First-principles data

Within r2SCAN on r2SCAN+rVV10 geometries, one He atom in amorphous ZrSiO4 (at one cell's lowest site, centred 2.56 Å from the nearest atom of the undisturbed glass, closest contact He to O 2.63 Å) (remark: not checked against measurements; a learned potential made the glass) is found to have a ΔE_sol (free gas → dissolved state, negative if exothermic) of 0.06 eV.
Silver incorporated on the tantalum sublattice in hexagonal tantalum disilicide [#180] was studied in optB86b-vdW on r2SCAN geometries (remark: not checked against measurements), where its Ag impurity formation energy, referenced to bulk Ag and bulk Ta equals 3.70 eV.
One CO molecule in organosilicate glass (SiCOH) with one methyl group to each Si (modelled as Si22C22O33H66) (at one cell's lowest site, centred 2.07 Å from the nearest atom of the undisturbed glass, closest contact O to H 2.52 Å) was studied in r2SCAN on r2SCAN+rVV10 geometries (remark: not checked against measurements; the glass is a bond-switching model), where its ΔE_sol (free gas → dissolved state, negative if exothermic) equals 0.01 eV.
Within PBE0-D3(BJ) on r2SCAN+rVV10 geometries, one CO2 molecule in porous carbon-doped oxide (SiCOH) with a methyl-to-silicon ratio of 2:3 (Si27C18O45H54 supercell) (guest in the most stable position of one cell, its centre 2.71 Å from the nearest atom of the empty glass, nearest guest–host pair O–H at 2.76 Å) (remark: not checked against measurements; the glass is a bond-switching model) is found to have a ΔE_sol (free gas → dissolved state, negative if exothermic) of -0.40 eV.